Computed values

compound; symmetry; system; method; remark; result
cubic titanium nitride; Fm-3m; type-B close-packed step edge with a triangular microfacet on the Ti-terminated (111) face, (553) vicinal surface, unreconstructed, single-layer step, terrace 11.2 Å, lowest-energy edge termination in PBEsol at midway chemical potentials, lowest-coordinated atom Ti with 3 neighbours, nonstoichiometric with +0.67 N per period w.r.t. bulk and terraces; GGA-PBEsol; "the same calculation in r2SCAN+rVV10 missed its lab check; the unreconstructed terrace may be unstable against steps"; "ledge energy per edge period with μ at the mean of its pure-element bounds -527 meV; ledge energy per unit length at the centre of the chemical potential window set by the pure elements -176.9 meV/Å; E_step per period (Ti-rich, μ_Ti = μ of pure Ti) 769 meV; E_step per period (N-rich, μ_N = μ of pure N) -1822 meV"
Pt; Fm-3m; A step (close-packed, with a square microfacet) on the (111) surface, unreconstructed, one layer high, from the vicinal (223) surface with terraces 11.2 Å wide; LDA on rescaled PBEsol geometries; the same calculation in r2SCAN+rVV10 missed its lab check; "E_step per period along the step 402 meV; step energy per unit length 145.6 meV/Å"
cubic nickel; Fm-3m; step running along the [011] direction on the (100) facet, no reconstruction, monolayer-high, from the (11 -1 1) vicinal surface with 13.5 Å wide terraces; LDA on rescaled PBEsol geometries; the same calculation in r2SCAN+rVV10 missed its lab check; "E_step per period along the step 219 meV; step energy per unit length 90.3 meV/Å"
tungsten disilicide; -; step running along the [3-31] direction on the (110) facet, C11b type, unreconstructed, single-layer step, derived from a (5 4 -3) vicinal slab, terrace width 10.2 Å; GGA-PBEsol; the same calculation in r2SCAN+rVV10 missed its lab check; "E_step per period along the step 1081 meV; step energy per unit length 137.8 meV/Å"